| compound | case | method | remark | energy of the transition state relative to the gas-phase reactant [eV] |
|---|---|---|---|---|
| *NH3 → *NH2 + *H on C6H6*-precovered Mo(110), 1.1 C6H6* nm⁻² | in-plane cell area 1.75 nm² | rev-vdW-DF2 | this method missed its lab check on clean surfaces' barriers; any barrier to entering the layer is left out | -0.26 |